Computed values

DFT (r2SCAN) run on monoclinic Cr5SnS8 (Cm) finished: theoretical bandgap energy = 0.00 eV
hybrid DFT (HSE06) run on rhombohedral Cs6CaF8 (R-3) finished: theoretical bandgap energy = 7.33 eV
hybrid DFT (HSE06) run on monoclinic AgCO3 (C2/c) finished: theoretical bandgap energy = 1.82 eV
DFT (r2SCAN) run on CeLu3Ru3 (R3m) finished: theoretical bandgap energy = 0.00 eV
DFT (r2SCAN) run on orthorhombic RbIrOsO6 (Imma) finished: theoretical bandgap energy = 0.00 eV
hybrid DFT (HSE06) run on Li3At2Cl (Imm2) finished: theoretical bandgap energy = 3.99 eV
hybrid DFT (HSE06) run on monoclinic LiCaYS3 (C2/m) finished: theoretical bandgap energy = 2.45 eV
DFT (r2SCAN) run on tetragonal CaHfZn (P4/nmm) finished: theoretical bandgap energy = 0.00 eV
hybrid DFT (HSE06) run on cubic GaVF3 (Pm-3m) finished: theoretical bandgap energy = 1.82 eV
GW (G0W0@r2SCAN) run on monoclinic CaZrGe2O7 (C2) finished: theoretical bandgap energy = 6.83 eV
hybrid DFT (HSE06) run on monoclinic LiTlTmCl5 (C2/c) (remark: 4f levels left out) finished: theoretical bandgap energy = 5.29 eV
hybrid DFT (HSE06) run on tetragonal K2YbMgP2 (P-4m2) finished: theoretical bandgap energy = 1.52 eV